Simulation summary

compound & theory & remark & mass density (ρ) [g/cm³] & average coordination number Z & mean bond distance [Å] & formation energy [eV atom⁻¹] \\
\hline
amorphous W$_{61}$Cu$_{15}$B$_{14}$Hf$_{10}$ & r²SCAN & a learned potential made the glass & 15.78 & 12.1 & 2.760 & 0.231 \\